DFT results

InGa2AlO6 in #146 / TPSS (remark: doubtful: it includes the strain energy of another functional's geometry) / mixing enthalpy with respect to R3 In3AlO6 and R3 Ga3AlO6 17.99 meV per atom